DFT results

At the HISS level, an N dangling bond (backed by three Ga) with added H near the interface of Si3N4 on the polar faces of GaN (1.0 Å into the GaN from interface 2, the N face, (000-1), of GaN against Si3N4) (remark: one site in one model; shallow levels aren't counted; a lower structure may be missing; a form with H as a separate proton is probably lower) shows a sole stable charge state within the GaN band gap of 0.00 e.

At the r2SCAN level, the C_Ga substitutional defect near the Al2O3/GaN(0001) interface (distance from interface 1 5.9 Å, within GaN, (0001) Ga-face in contact with Al2O3) (remark: one site in one model; shallow levels aren't counted) shows a sole stable charge state within the GaN band gap of 1 e.

According to r2SCAN, Mg on Ga's site with added H near the interface of SiO2 on the polar faces of GaN (distance from interface 1 3.5 Å, within GaN, (0001) Ga-face in contact with SiO2) (remark: one site in one model; shallow levels aren't counted) has a sole stable charge state within the GaN band gap of 0.00 e.

According to HISS, a Ga dangling bond (backed by three N) with Mg in place of the Ga near the interface of HfO2 on GaN(0001) (distance from interface 1 0.7 Å, within GaN, (0001) Ga-face in contact with HfO2) (remark: one site in one model; shallow levels aren't counted) has a sole stable charge state within the GaN band gap of 0.00 e.